Computed values

According to MACE-MPA-0 (machine-learned potential), the (101) surface of Sc3Ir2Zn in P4/mmm (12.1 Å film) has an E$_{surf}$ of 1.76 J/m².
According to GGA-PBEsol, the (0 1 0) surface plane of ordered K$_{0.5}$Na$_{0.5}$C in Pnma (slab thickness = 10.9 Å) has a theoretical lowest direct bandgap of 3.614 eV.
According to SevenNet-l3i5 (machine-learned potential), the (0 1 0) surface plane of GaO in Immm (slab thickness = 7.9 Å) has an E$_{surf}$ of 0.31 J/m².
According to BEEF-vdW, the (10-10) surface of 2H-CuAlO2 in P63/mmc (4.9 Å film) (remark: doubtful: it includes the strain energy of another functional's geometry) has an E$_{surf}$ of 0.89 J/m².
At the HSE level, Al$_{4}$Pd$_{5}$Mg in P4/mmm shows a DOS within ~0.2 eV of E$_{F}$ of 0.295 states/eV per atom.
At the HSE level, C substituting for P in Ga4Al2N5P in Cm (1 in 6) (remark: doubtful: the k-mesh, or the interpolation on it, may be too coarse) shows a total magnetization of the cell of 1 μB and a maximum site-projected spin moment of 0.163 μB.
According to LDA, a neutral Nb-on-vanadium antisite defect ($\mathrm{Nb_{V}}$) in NbVO$_{4}$ in P$\bar{6}$m2 (24-atom cell, chemical potentials of the pure elements) (remark: doubtful: it includes the strain energy of another functional's geometry) has a formation enthalpy of -1.35 eV.
According to PET-OMat-S (machine-learned potential), PtCoF$_{6}$ in P$\bar{3}$1c has a bulk elastic modulus of 46 GPa.
At the r²SCAN+D3(BJ) level, the (1 0 0) surface plane of Zn$_{2}$Ag$_{2}$Ca in I4/mmm (slab thickness = 4.2 Å) shows an E$_{vac}$ − E$_{F}$ of 3.73 eV.
At the r²SCAN level, Pb substituting for Na in Na2AgP in Cmcm (1 in 16) shows an a of 8.654 Å, a b-axis length of 7.178 Å, a lattice parameter c of 5.568 Å, an average of the 15 shortest interatomic distances from the doping site of 3.347 Å and a change in cell volume per atom of 0.764 %.
At the r²SCAN level, the (11$\bar{2}$0) surface plane of Y$_{3}$PS$_{2}$ in P$\bar{3}$m1 (slab thickness = 7.8 Å) shows an E$_{vac}$ − E$_{F}$ of 2.91 eV.
According to r²SCAN, Ba-site La ($\mathrm{La_{Ba}}$) in OsBa$_{2}$HO$_{6}$ in Cm (substitution level 1/10) (remark: not the ground state) has a total magnetization of the cell of 6 μB and a maximum site-projected spin moment of 0.656 μB.
According to HSE, W-site Sr ($\mathrm{Sr_{W}}$) in delta-WN in P$\bar{6}$m2 (substitution level 1/18) has a DOS within ~0.4 eV of E$_{F}$ of 0.283 states/eV per atom.
According to HSE, the (101) surface of Sc5Ru4Pt in P4/mmm (9.4 Å film) has an E$_{vac}$ − E$_{F}$ of 3.39 eV.
At the HSE level, the (1 1 0) surface plane of AgSc$_{4}$Mg in P4/mmm (slab thickness = 9.2 Å) shows a DOS within ~0.2 eV of E$_{F}$ of 0.875 states/eV per atom.
According to HSE03, Y$_{6}$Se$_{2}$S$_{3}$ in C2/m has a DOS within ~0.4 eV of E$_{F}$ of 0.526 states/eV per atom.